{"formula": "BeHgS₂", "sg": "Pmn2₁", "case": "(010) surface, film 7.6 angstroms in thickness", "xc": "DFT-HSE06", "computed band gap [eV]": 2.36}
{"formula": "Fr₂RbLuF₆", "sg": "Fm3̄m", "xc": "DFT-r2SCAN", "formation energy per atom [eV atom⁻¹]": -3.54}
{"formula": "K₂NaYI₆", "sg": "R3", "case": "tellurium-on-iodine substitution (Te_{I}) (site 2 of 2), substituted fraction x = 1/18", "xc": "DFT-r2SCAN", "M_tot per cell [Bohr magnetons]": 1, "maximum local spin moment [Bohr magnetons]": 0.606}
{"formula": "K₂Pd₃Te₄", "sg": "Fmmm", "case": "(001) surface, film 13.5 angstroms in thickness", "xc": "TASK", "ionisation energy [eV]": 3.41}